Mg2SSe [#141] (at a pressure of 2 GPa) was studied in N12-SX, where its theoretical electronic band gap equals 3.4 eV.